Calculated properties

With r2SCAN, we obtain for Ta2MoCo (P4/mmm) (remark: metallic, and in good metals electrons carry most of the heat) a B/G of 2.77, a longitudinal elastic wave velocity (v<sub>l</sub>) of 4.90 km/s, a transverse elastic wave velocity v<sub>t</sub> of 2.42 km/s, a mean acoustic wave velocity of 2.71 km/s, a θ<sub>Debye</sub> of 323 K and a κ<sub>L</sub>,min of 0.87 W m-1 K-1.

With r2SCAN, we obtain for FeIr<sub>5</sub> (Cm, No. 8) a total magnetic moment per atom of 0.00 μB/atom.

With r2SCAN, we obtain for Zr<sub>3</sub>CoSi<sub>3</sub> (C2/m, No. 12) a volume per atom of 16.5 Å3/atom.

With r2SCAN, we obtain for RaSrBiCmO<sub>6</sub> (P-1, No. 2) a calculated band gap including spin-orbit coupling of 0.77 eV.

Calculations on the 119Sn Mössbauer spectrum of Ti<sub>2</sub>RhSn (P4/mmm, No. 123) with r2SCAN yield a Sn Mössbauer shift δ (w.r.t. CaSnO<sub>3</sub> or SnO<sub>2</sub>) of 1.48 mm/s, a quadrupole splitting ΔE<sub>Q</sub> of Sn of 0.67 mm/s, a V<sub>zz</sub>(Sn) of -8.07 ×10²¹ V/m² and a η<sub>Q</sub>(Sn) of 0.00.

With r2SCAN, we obtain for Na<sub>6</sub>WP<sub>4</sub> (P6<sub>3</sub>mc, No. 186) a bulk elastic modulus of 32 GPa.

With r2SCAN+rVV10, we obtain for C<sub>4</sub>HClN<sub>2</sub>S<sub>2</sub> (P2<sub>1</sub>/c, No. 14) a m*<sub>DOS</sub> (electrons) of 3.1 m_e, a N<sub>c</sub> at 300 K of 1.3e+20 per cm³, an energy difference between the first and second conduction bands of 0.00 eV, a valence-band hole effective mass of 3.8 m_e, a hole density-of-states effective mass of 4.9 m_e and an effective DOS N<sub>v</sub> (T = 300 K) of 2.7e+20 per cm³.

With r2SCAN, we obtain for LaAg2In3 (Immm) an interband ε<sub>2</sub> at 3 eV of 11 and an interband ε<sub>2</sub> at 5 eV of 5.2.

With r2SCAN, we obtain for TiNiB<sub>3</sub> (Cmcm, No. 63) a total magnetic moment per atom of 0.06 μB/atom.

Calculations on MgZrTi<sub>2</sub> (P4mm, No. 99) with r2SCAN yield a 4d-projected local density of states at the Fermi level per eV per zirconium atom of 0.98 and a 3d-projected local density of states at the Fermi level per eV per titanium atom of 0.67.

Calculations on PdAu<sub>2</sub>Sn<sub>6</sub> (C2/m, No. 12) with r2SCAN yield a density of states at the Fermi level of 0.34 per eV per atom.

Calculations on NiIrGe2 (Pmn21) with r2SCAN (remark: metallic, and in good metals electrons carry most of the heat) yield a B/G of 1.98, a longitudinal elastic wave velocity (v<sub>l</sub>) of 5.02 km/s, a transverse elastic wave velocity v<sub>t</sub> of 2.76 km/s, a mean acoustic wave velocity of 3.07 km/s, a θ<sub>Debye</sub> of 374 K and a κ<sub>L</sub>,min of 0.98 W m-1 K-1.

With r2SCAN, we obtain for BaLa<sub>2</sub>Rh (R-3m, No. 166) a ρλ product along the least favorable axis of 49.3 ×10⁻¹⁶ Ω m².

Calculations on potassium hexafluoroiodate(V) (R-3, No. 148) with r2SCAN yield an energy spacing of the two uppermost valence bands of 2.35 eV.

Calculations on KBiF6 (Ia-3) with r2SCAN yield a bulk elastic modulus of 18 GPa.

Calculations on Ca<sub>3</sub>EuI<sub>8</sub> (R-3m, No. 166) with r2SCAN+rVV10 yield an electron effective mass m* of 0.70 m_e.